First-principles data

H/O/TiN(111) with a full O layer on the next-layer N sites and an H:O ratio of 1:3, H sitting on O, reaction O-H* + Hf(OtBu)4 → O-Hf(OtBu)3* + tBuOH (Hf(OtBu)4 = tetrakis(tert-butoxo)hafnium), cell footprint 1.62 nm², gas pressure set to 10 Pa; transition-state theory on rev-vdW-DF2//r2SCAN+rVV10 (remark: this method missed its lab check on sticking probabilities; a lower, reacted state exists; no saddle was found); lg of the reactive collision probability at the surface at 250 °C: -1.8